- reaction Rh(hfac)(CO)2(g) + NH3(g) → Rh(s) + 2 CF3CHO(g) + HCN(g) + 2 CO(g) + 1/2 H2(g), hfac: hexafluoroacetylacetonate: CCSD(T) with measured sublimation enthalpies ΔH_rxn(298 K) 2.85 eV
- the reaction 5 Mo(CO)6(g) + 3 SiH4(g) → Mo5Si3(s) + 30 CO(g) + 6 H2(g): ωB97M-V with measured sublimation enthalpies and rev-vdW-DF2's formation energy of the solid (remark: this method missed its lab check) ΔH_rxn(298 K) 7.26 eV
- reaction CoCp2(g) + 20/3 O3(g) → Co(s) + 10 CO2(g) + 5 H2(g): ωB97M-V with measured sublimation enthalpies (remark: this method missed its lab check) ΔH_rxn(298 K) -55.83 eV
- reaction Ir(EtCp)(chd)(g) + 7/2 N2H4(g) → Ir(s) + C6H6(g) + 7 HCN(g) + 9 H2(g), chd: 1,3-cyclohexadiene: ωB97M(2) with measured sublimation enthalpies (remark: the same calculation in ωB97M-V missed its lab check) ΔH_rxn(298 K) 6.04 eV
- overall reaction W(CH3)6(g) + 3 CH3CH2OH(g) → W(s) + 3 CH3CHO(g) + 6 CH4(g): ωB97M-V with measured sublimation enthalpies (remark: this method missed its lab check) ΔH_rxn(298 K) -5.35 eV
- reaction 1/2 [ScBr3]2(g) + 4 SiHCl3(g) → ScSi(s) + 3 SiBrCl3(g) + 1/2 H2(g) + 3 HCl(g): ωB97M-V with measured sublimation enthalpies and rev-vdW-DF2's formation energy of the solid (remark: this method missed its lab check) ΔH_rxn(298 K) 3.52 eV
- reaction Ni(acac)2(g) + 1/3 Si3H8(g) → NiSi(s) + 2 Hacac(g) + 1/3 H2(g), Hacac: acetylacetone (enol), acac: acetylacetonate: ωB97M(2) with measured sublimation enthalpies and rev-vdW-DF2's formation energy of the solid (remark: the same calculation in ωB97M-V missed its lab check) ΔH_rxn(298 K) -1.23 eV
- reaction Ru(dmbd)(CO)3(g) + 2 HCHO(g) → Ru(s) + 3 C2H2(g) + 5 CO(g) + 4 H2(g), dmbd: 2,3-dimethylbutadiene: CCSD(T) with measured sublimation enthalpies ΔH_rxn(298 K) 8.51 eV
- reaction MoO2Br2(g) + 3 SiHCl3(g) + 5 H2(g) → MoSi2(s) + SiBr2(g) + 9 HCl(g) + 2 H2O(g): ωB97M(2) with measured sublimation enthalpies and rev-vdW-DF2's formation energy of the solid (remark: the same calculation in ωB97M-V missed its lab check) ΔH_rxn(298 K) 5.32 eV
- overall reaction Ni(CH2CHCH2)2(g) + 6 O2(g) → Ni(s) + 6 CO2(g) + 5 H2(g): ωB97M-V with measured sublimation enthalpies (remark: this method missed its lab check) ΔH_rxn(298 K) -26.39 eV
- the reaction 3 Al(N(CH3)2)3(g) + 2 NiCp(NO)(g) + 9/2 H2(g) → Ni2Al3(s) + 2 CpH(g) + 3 HN(CH3)2(g) + 6 CH3NCH2(g) + 2 NH3(g) + 2 H2O(g): ωB97M(2) with measured sublimation enthalpies and rev-vdW-DF2's formation energy of the solid (remark: the same calculation in ωB97M-V missed its lab check) ΔH_rxn(298 K) 0.98 eV
- reaction Co(acac)2(g) + 2 SiH4(g) → CoSi2(s) + 2 CH3CCH(g) + 2 HCHO(g) + 2 CO(g) + 5 H2(g), acac: acetylacetonate: ωB97M(2) with measured sublimation enthalpies and rev-vdW-DF2's formation energy of the solid (remark: the same calculation in ωB97M-V missed its lab check) ΔH_rxn(298 K) 5.57 eV